First-principles data

Within HSE06, CsLaCdSe3 (Cmcm) (on the lattice of CsLaCdTe3) is found to have a theoretical E<sub>g</sub>^dir of 2.787 eV. Within TM, ScAl<sub>5</sub>B<sub>2</sub>N<sub>8</sub> (P3m1) is found to have a hole effective mass (harmonic mean over directions) of 1.091 m_0. Within MS-B86bl, LiHf3O6 (Cm) is found to have a density of states within about 0.2 eV of the Fermi energy of 0.302 states/eV per atom. Hg<sub>2</sub>CdTe<sub>3</sub> (I4/mmm) was studied in GGA-PBEsol, where its volume per atom equals 27.1 A^3/atom. YLuCd2P2O2 (P2/m) (on the lattice of YLuZn2P2O2) was studied in r²SCAN, where its average nearest-neighbor distance ⟨d<sub>NN</sub>⟩ equals 2.306 Å and its mean Cd-site bond distance (CN = 7) equals 2.669 Å. calcium thioaluminate (I4/m) was studied in GGA-PBEsol, where its conduction-band effective mass equals 0.31 m_0. Within rev-vdW-DF2, Nb2Pt2Se5Te3 (P3m1) is found to have a theoretical density of 7.964 g/cm3, an average nearest-neighbor distance ⟨d<sub>NN</sub>⟩ of 2.632 Å, a lattice parameter a of 3.737 Å, a c-axis length of 23.34 Å and a mean Nb-site bond distance (CN = 6) of 2.700 Å. Within OFR2, C<sub>7</sub>H<sub>5</sub>Br<sub>2</sub>NO<sub>2</sub> (P-1) is found to have a theoretical E<sub>g</sub>^dir of 2.797 eV. MgNi<sub>2</sub>O<sub>4</sub> (I4<sub>1</sub>/a) (AFM stacking of FM (001) layers) was studied in LDA (remark: doubtful: it includes the strain energy of another functional's geometry), where its total energy minus that of the run with ferromagnetic starting moments equals 19.40 meV per Ni atom. LuSiNO<sub>2</sub> (Imma) was studied in r²SCAN, where its theoretical band gap E<sub>g</sub> equals 2.77 eV. Within LDA, NbNi3 (Pmmn) (+0.75% shear strain between [010] and [100]) is found to have a density of states within about 0.2 eV of the Fermi energy of 0.651 states/eV per atom. Within r²SCAN, Pb3Be3S2Se4 (Cm) (-0.75% uniaxial strain along [010]) is found to have a lattice parameter a of 15.24 Å, a cell parameter along the b axis of 3.811 Å, a c-axis length of 10.35 Å, a theoretical density of 5.682 g/cm3, an average nearest-neighbor distance ⟨d<sub>NN</sub>⟩ of 2.333 Å and a shortest Pb–neighbor distance in the first coordination shell of 2.682 Å.